Formula	Space group	Method	Result
MgHg2ZnS4	R3m	DFT (PBEsol)	orientationally averaged effective hole mass (harmonic average) 0.209 mₑ; VRH shear modulus G 18.46 GPa; Young's modulus E in the Hill approximation 50.41 GPa; stiffness matrix element C11 91.08 GPa; stiffness matrix element C12 48.70 GPa
CdZnK6H10	I-42m	DFT (PBEsol)	orientationally averaged effective hole mass (harmonic average) 1.821 mₑ